formula; space group; case; theory; remark; result; experimental value
monoclinic LaWBO6; P2_1, monoclinic; -; r2SCAN+U; -; net magnetization 0.00 μB per atom; -
tetragonal ordered Ba0.9375Sr0.0625Cu2O2; I-4m2, tetragonal; (100) surface; DFT-r2SCAN; may be polar; surface energy per unit area 0.86 J/m2; -
orthorhombic Ba3AlSb3; Cmce, orthorhombic; -; DFT-HSE06; -; "theoretical minimum direct band gap 0.98 eV; theoretical Eg^SOC 0.80 eV"; -
Cd3Te2Se; Cmc21; -; DFT-HSE06; -; theoretical minimum direct band gap 1.57 eV; -
CrZr7O16; P1; -; DFT-r2SCAN; -; formation enthalpy -3.50 eV per atom; -
orthorhombic Cu24Al7Pb; Imm2, orthorhombic; -; DFT-r2SCAN; -; compression modulus 144 GPa; -
2H-WS2; P63/mmc; -; r2SCAN+rVV10; -; "mass density 7.57 g/cm^3; energy above the convex hull of competing phases -916 meV atom⁻¹; atomisation energy per atom 5.77 eV per atom"; density 7.5 g/cm³ (tungstenite, hexagonal, 283 K), cohesive energy 5.71 eV per atom (heats of formation)
InAlP2; P-4m2; -; DFT-HSE06; -; theoretical E_gap 2.26 eV; Al0.5In0.5P (alloy, F-43m): smallest direct gap 2.61 eV (film, 6e+17 carriers per cm³, p-type cladding layer in laser structure, photoreflectance)
hexagonal URuGa; P-62m, hexagonal; -; DFT-PBEsol; -; formation enthalpy -0.26 eV per atom; -
HfGe7Si16S48; C2; -; r2SCANh; -; "theoretical Eg^SOC 2.74 eV; mass density 2.68 g/cm^3; energy above the convex hull of competing phases 83 meV atom⁻¹"; -
népouite (Ni3Si2O5(OH)4); P31m, trigonal; -; r2SCAN+U+rVV10; -; "layer exfoliation energy 38.1 meV/Å²; exfoliation energy per unit area without the van der Waals term 24.6 meV/Å²"; -
Ba2La2O5; Pnma; -; DFT-HSE06; -; theoretical minimum direct band gap 3.96 eV; -
trigonal K2NbF6; P-3m1, trigonal; -; r2SCAN+rVV10; -; formation enthalpy -3.29 eV per atom; -
Ba7GeTa32O88; P312; -; DFT-r2SCAN; -; "mass density 7.99 g/cm^3; energy above the convex hull of competing phases 18 meV atom⁻¹; atomisation energy per atom 7.22 eV per atom"; -
trigonal MoTeSe; P-3m1, trigonal; -; r2SCAN+rVV10; -; "interlayer slip barrier per unit area 2.03 meV/Å²; energy barrier for interlayer sliding at the more resistant gap if two exist 4.09 meV/Å²"; -
monoclinic GeSiSe3; P2_1/c, monoclinic; -; HSE06+D3; -; formation enthalpy -0.36 eV per atom; -